DFT results

[HSE12] InHgBi2P2 in Pm, on the lattice of InHgBi2As2: calculated band gap = 0.00 eV
[optB88-vdW] SrZnCdF₆ in No. 149: calculated band gap = 4.14 eV
[HSE06] CsRbLiInH₆ in No. 156, +1.6% biaxial strain in the (0001) plane, other dimensions held: calculated band gap = 2.54 eV
[optB88-vdW] La3YLu2Sb3Bi3 in Cm: calculated band gap = 0.00 eV